Calculated properties

KBaI2Br in P4/mmm (at 1.5 GPa) was studied in rSCAN (remark: doubtful: it includes the strain energy of another functional's geometry), where its enthalpy relative to the Pmmm structure equals 41.17 meV/atom.